DFT results

InGaZnO₄ with an amorphous structure, O atom (bonded to 2 In and 2 Zn; 2.58 Å from the defect) at interstitial H (charge -1; as H on metal; nearest metals Ga at 1.8 Å, In at 2.0 Å, Zn at 2.3 Å, Ga at 2.9 Å and In at 3.2 Å) / r2SCAN meta-GGA (remark: not checked against measurements; a learned potential made the glass; usually not the lowest form at this charge; includes a lasting rearrangement of the glass; without the cell's charged background, about 0.2 eV higher per unit of positive charge; with the core hole its sign may differ) / initial-state oxygen 1s core-electron binding energy minus its mean value in the film without defects 0.12 eV / O 1s BE shift (initial state only, same atom, defective minus pristine) -0.38 eV